DFT results

Calculations on a freestanding 0.49 nm thick membrane with (0001) surface orientation, made of Ta2N (tantalum nitride) (P-3m1) (3 atomic layers, both faces Ta-terminated and cut 1.26 Å above the next N layer) with DFT (r2SCAN) yield a density of states at the Fermi level of 0.497 states/(eV atom).